Calculations on an Al dopant on a Si site in beta-Si3N4 (charge -1) with r²SCAN yield a d_Al–N (4 nearest N) of 1.83 Å and an Al–N stretching force constant for the 4 nearest N neighbors of 12.9 eV/Å².